rev-vdW-DF2 gives Ir(CH2CCH2) adsorbed on Ir(111) precovered with 5.8 N per nm² (1.03 nm² cell) (remark: this method missed its lab check on clean surfaces) a ΔE$_f$ (vs. Ir(s), CH$_4$(g), H$_2$(g)) of 4.80 eV and a ΔΔE_ads vs. clean surface (positive = weaker binding) of 1.06 eV.
rev-vdW-DF2 predicts that HCO adsorbed on the ZrAl$_3$(110) surface, D0₂₃ structure, Al-terminated (remark: this method missed its lab check) has an energy of formation from CH$_4$(g), H$_2$O(g) and H$_2$(g) of 1.12 eV.
r2SCAN gives a-InGaZnO (In:Ga:Zn = 1:4:1) with one O atom replaced by Cl (O site with nearest neighbors before doping at 1.85, 1.90, 2.13 Å (Ga) and 2.20 Å (Zn), E$_C$ − E$_F$ = 0, energies referred to ½Cl$_2$ and ½O$_2$) (remark: a learned potential made the glass; not checked against measurements; one site in one model) an energy of formation for charge state +1 of 2.63 eV.
r2SCAN predicts that HfSiO$_4$/Si(001) interface with a nearby oxygen vacancy (2.7 Å into the amorphous HfSiO4 from interface 1, the upper (001) face of Si against HfSiO4, at a site bonded to 2 Hf + 1 Si, Fermi level at the VBM of Si, against O2 molecules) (remark: one site in one model; includes a wider rearrangement of the stack; not checked against measurements) has a formation energy for a defect charge of +1 of 6.40 eV.
HSE06 (relaxed in HSE06) gives a-InGaZnO (In:Ga:Zn = 2:2:1) with one O atom replaced by F (former O site (4 × In, originally 2.10, 2.11, 2.16, 2.65 Å), E$_F$ at CB edge, vs. 1/2 F$_2$ and 1/2 O$_2$) (remark: a learned potential made the glass; not checked against measurements; one site in one model) an energy of formation for charge state +1 of -0.89 eV.
r2SCAN+rVV10//rev-vdW-DF2 gives CH$_3$CH$_2$O adsorbed on a (0001) ruthenium surface already carrying 2.5 acetylacetonate groups per square nanometer (1.59 nm² cell, acac: acetylacetonate) (remark: the same calculation in rev-vdW-DF2 missed its lab check on clean surfaces; an adsorbed state may be short-lived) an energy of formation from CH$_4$(g), H$_2$O(g) and H$_2$(g) of 1.21 eV.
r2SCAN+rVV10//rev-vdW-DF2 gives CN adsorbate on delta-Ni$_2$Si(100) indexed with b < a < c, Ni termination, precovered with SiCl at 8.6 nm⁻² (surface cell area 1.05 nm²) (remark: the same calculation in rev-vdW-DF2 missed its lab check on clean surfaces; the layer has a lower arrangement that the search missed) an energy of formation from CH$_4$(g), NH$_3$(g) and H$_2$(g) of 4.01 eV and a ΔΔE_ads vs. clean surface (positive = weaker binding) of 1.89 eV.
HISS predicts that an oxygen vacancy (V_O) in the vicinity of the β-Ga$_2$O$_3$(-201)/amorphous SiO$_2$ interface (3.1 Å into the amorphous SiO2 from interface 2, at a site bonded to 2 Si, Fermi level at the VBM of β-Ga2O3, against O2 molecules) (remark: one site in one model; includes a wider rearrangement of the stack; its rebonding leaves an atom further out short of a bond; not converged with the cell's size; not checked against measurements) has a formation energy for a defect charge of +2 of -1.62 eV.
r2SCAN+rVV10//rev-vdW-DF2 predicts that Al(CH3CH(CH2)CH3)(hfac) adsorbed on Al/Cu-terminated θ-CuAl2(101) (hfac: hexafluoroacetylacetonate) (remark: the same calculation in rev-vdW-DF2 missed its lab check) has a formation energy relative to Al(s), CH$_4$(g), H$_2$O(g), HF(g) and H$_2$(g) of 9.41 eV.
optB88-vdW//rev-vdW-DF2 predicts that NH$_2$NH on Cl-precovered Mo(321) (7.2 Cl/nm²) (surface cell area 1.11 nm²) (remark: the same calculation in rev-vdW-DF2 missed its lab check on clean surfaces) has a formation energy relative to NH$_3$(g) and H$_2$(g) of 0.14 eV and a ΔΔE_ads vs. clean surface (positive = weaker binding) of 0.51 eV.
r2SCAN gives O interstitial near the interfaces of Hf$_{0.5}$Zr$_{0.5}$O$_2$ on SiO$_2$ on Si(001) (2.6 Å into the amorphous SiO2 from interface 4, the lower (001) face of Si against SiO2, bonded to 1 O + 1 Si at charge 0, Fermi level at the VBM of Si, against O2 molecules) (remark: one site in one model; not converged with the cell's size; not checked against measurements) a formation energy for a defect charge of 0 of 0.69 eV.
HISS predicts that the oxygen interstitial (O_i) in the vicinity of the monolayer WS$_2$/a-HfO$_2$ interface (3.7 Å into the amorphous HfO2 from interface 2, bonded to 2 Hf at charge 0, bonded to 4 Hf at charge -2, Fermi level at the VBM of monolayer WS2, against O2 molecules) (remark: one site in one model; its depth differs with its charge; not checked against measurements) has a formation energy for a defect charge of -1 of 2.43 eV.
HISS gives V_Si near the SiO$_2$/Si(111) interface (in Si, 1.5 Å from interface 2, site coordinated by 4 Si, E$_F$ at the Si VBM, chemical potential referenced to Si) (remark: one site in one model; a nearby site is lower; a lower state of another sort isn't counted; not checked against measurements) a formation energy for a defect charge of -2 of 7.29 eV.
r2SCAN gives self-trapped holes (a peroxide at charge +2) in amorphous Ga-Zn oxide (Ga:Zn = 5:1) (mean across valence-band-edge sites, ε$_F$ at the CBM, defect-free film as reference) (remark: a learned potential made the glass; not checked against measurements, and a related check on crystals missed) an energy of formation for charge state +2 of 4.62 eV.
rev-vdW-DF2 gives SiH$_2$ on Si-terminated Mo$_3$Si(110) with 4.4 Cl atoms per nm² preadsorbed (surface cell area 1.35 nm²) (remark: this method missed its lab check on clean surfaces) a formation energy relative to SiH$_4$(g) and H$_2$(g) of -1.21 eV and a ΔΔE_ads vs. clean surface (positive = weaker binding) of -0.21 eV.
r2SCAN predicts that an interstitial O defect in the near-interface region of an Al$_2$O$_3$/4H-SiC(0001) stack (0.4 Å into the amorphous Al2O3 from interface 2, the C face, (000-1), of 4H-SiC against Al2O3, bonded to 1 C + 2 Si at charge +2, bonded to 1 Al + 1 C at charge -2, Fermi level at the VBM of 4H-SiC, against O2 molecules) (remark: one site in one model; its depth differs with its charge; not checked against measurements) has a formation energy for a defect charge of +2 of -1.72 eV.
HISS gives interstitial O$_2$ in amorphous In-Ga-O (In:Ga = 3:1) (at the edge of a void, where it stays an S = 1 O$_2$ molecule at net charge 0, neither O attached to a metal, electron chemical potential at the CBM, O$_2$ gas reservoir) (remark: a learned potential made the glass; not checked against measurements, and a related check on crystals missed; without dispersion; one site in one model) an energy of formation for charge state 0 of 1.51 eV, an energy of formation for charge state -1 of 0.57 eV and an energy of formation for charge state -2 of -0.03 eV.
HSE06 (relaxed in HSE06) predicts that O at an interstitial site in amorphous In-Ga-Zn oxide (In:Ga:Zn = 10:1:1 at. ratio) (site hosting a peroxo group at defect charge 0, each O bound to two In (2.17, 2.21 Å for one and 2.16, 2.24 Å for the other), Fermi level at the bottom of the conduction band, with respect to 1/2 O$_2$) (remark: a learned potential made the glass; not checked against measurements, and a related check on crystals missed; one site in one model; includes a lasting rearrangement of the glass) has an energy of formation for charge state 0 of 0.48 eV.
HISS gives an interstitial H defect in the near-interface region of a SiO$_2$/4H-SiC(1-100) stack (1.8 Å into the 4H-SiC from interface 2, bonded to 1 Si at charge +1, bonded to 1 Si at charge -1, Fermi level at the VBM of 4H-SiC, against H2 molecules) (remark: one site in one model; the defect moves or rebonds away from this site; not checked against measurements) a formation energy for a defect charge of +1 of 0.06 eV.
optB88-vdW//rev-vdW-DF2 predicts that SiH2I adsorbed on Si-terminated PtSi(011) (axes b < a < c) precovered with 4.4 PF3 per nm² (surface cell area 1.58 nm²) (remark: the same calculation in rev-vdW-DF2 missed its lab check on clean surfaces; the surface itself rearranges; the layer rearranges into a higher form than its reference, and a lower one may exist; an adsorbed state may be short-lived; the layer has a lower arrangement that the search missed; the search may have missed a lower arrangement of the layer) has an energy of formation from SiH$_4$(g), HI(g) and H$_2$(g) of -1.61 eV and a ΔΔE_ads vs. clean surface (positive = weaker binding) of 0.21 eV.
DD-PBE0 predicts that a-SnO$_2$ with interstitial H (averaged over sites, Fermi level at E$_C$, chemical potential from ½H$_2$) (remark: a learned potential made the glass; not checked against measurements) has an energy of formation for charge state +1 of -1.16 eV and a formation energy E$_f$ of the -1 charge state (-1 state restricted to the hydride) of 1.25 eV.
r2SCAN predicts that an As vacancy near the pseudomorphic Al$_{0.25}$Ga$_{0.75}$As/GaAs(001) interface (0.7 Å into the GaAs from interface 1, at a site bonded to 4 Ga, Fermi level at the VBM of GaAs, against grey As) (remark: one site in one model; the defect moves or rebonds away from this site; not converged with the cell's size; not checked against measurements) has a formation energy for a defect charge of -2 of 4.92 eV and a formation energy for a defect charge of -3 of 5.44 eV.
HSE06 (relaxed in HSE06) gives O at an interstitial site in amorphous In-Ga-Zn oxide (In:Ga:Zn = 2:1:2 at. ratio) (site hosting a peroxide (O₂²⁻) unit at defect charge 0, one O lying 1.94 and 1.95 Å from two Zn, the other 1.90 Å from Ga and 2.10 Å from Zn, electron chemical potential at the CBM, ½O$_2$ reference state) (remark: a learned potential made the glass; not checked against measurements, and a related check on crystals missed; one site in one model; includes a lasting rearrangement of the glass) an energy of formation for charge state -2 of -0.75 eV.
r2SCAN gives interstitial Na near the interface of SiO2 on Si3N4 (4.8 Å into the amorphous Si3N4 from interface 2, bonded to 1 H + 3 N at charge +1, Fermi level at the VBM of amorphous Si3N4, against bcc Na) (remark: one site in one model; not checked against measurements) a formation energy for a defect charge of +1 of -3.16 eV.
r2SCAN gives In_i point defect near the interface of a-Al$_2$O$_3$ on a-InGa$_3$Zn$_2$O$_8$ (2.8 Å into the amorphous InGa3Zn2O8 from interface 1, bonded to 6 O at charge +3, bonded to 1 Ga + 3 O at charge +1, Fermi level at the VBM of amorphous InGa3Zn2O8, against tetragonal In) (remark: one site in one model; not checked against measurements) a formation energy for a defect charge of +2 of -2.64 eV and a formation energy for a defect charge of +1 of -0.94 eV.
optB88-vdW//rev-vdW-DF2 predicts that CH$_3$N(CH$_2$)CH$_2$CH$_2$N(CH$_3$)CH$_3$(ads) on NiAl(100) with Al termination (remark: the same calculation in rev-vdW-DF2 missed its lab check) has an energy of formation from CH$_4$(g), NH$_3$(g) and H$_2$(g) of 3.71 eV.
optB88-vdW//rev-vdW-DF2 gives Ir(Me-amd) adsorbed on Si-terminated IrSi(011) (axes b < a < c) precovered with 15.3 Si per nm² (1.57 nm² cell, Me-amd: N,N'-dimethylacetamidinate) (remark: the same calculation in rev-vdW-DF2 missed its lab check on clean surfaces; the surface itself rearranges; the layer rearranges into a higher form than its reference, and a lower one may exist; the layer is metastable) a ΔE$_{form}$ (ref. Ir(s), CH$_4$(g), NH$_3$(g), H$_2$(g)) of 1.72 eV and a ΔΔE_ads vs. clean surface (positive = weaker binding) of -1.44 eV.
HISS gives O interstitial close to the Si(001)/HfO$_2$ interface (6.5 Å into the amorphous HfO2 from interface 1, the upper (001) face of Si against HfO2, bonded to 3 Hf + 1 O at charge 0, bonded to 3 Hf at charge -2, Fermi level at the VBM of Si, against O2 molecules) (remark: one site in one model; includes a wider rearrangement of the stack; its depth differs with its charge; not checked against measurements) a formation energy for a defect charge of -2 of -0.53 eV.
HSE06 predicts that H_i point defect near the interface of a-HfO$_2$ on a-In$_2$O$_3$ (depth of 0.9 Å in amorphous In$_2$O$_3$ from interface 1, 1 O neighbor(s) in charge state +1, 1 In neighbor(s) in charge state -1, E$_F$ = E$_{VBM}$ of a-In$_2$O$_3$, referenced to molecular H$_2$) (remark: one site in one model; not checked against measurements) has a formation energy for a defect charge of +1 of -3.50 eV.
optB88-vdW//rev-vdW-DF2 gives SiH$_3$ on CH$_3$-covered, Si-terminated CoSi$_2$(111) (CH$_3$ coverage 5.4 nm⁻²) (surface cell area 1.12 nm²) (remark: the same calculation in rev-vdW-DF2 missed its lab check on clean surfaces; the surface itself rearranges) a formation energy relative to SiH$_4$(g) and H$_2$(g) of -0.72 eV and a ΔΔE_ads vs. clean surface (positive = weaker binding) of 0.09 eV.
HSE06 predicts that an O vacancy near the interface of amorphous Al$_2$O$_3$ on bixbyite In$_2$O$_3$(001) (0.0 Å into the amorphous Al2O3 from interface 2, at a site bonded to 2 Al + 2 In, Fermi level at the VBM of bixbyite In2O3, against O2 molecules) (remark: one site in one model; a nearby site is lower; a lower state of another sort isn't counted; not checked against measurements) has a formation energy for a defect charge of +1 of 2.28 eV.
HSE06 predicts that an O vacancy near the interface between monoclinic ZrO$_2$(001) and amorphous SiO$_2$, ZrO$_2$ on top (6.2 Å into the amorphous SiO2 from interface 2, at a site bonded to 2 Si, Fermi level at the VBM of monoclinic ZrO2, against O2 molecules) (remark: one site in one model; includes a wider rearrangement of the stack; not checked against measurements) has a formation energy for a defect charge of +1 of 3.33 eV.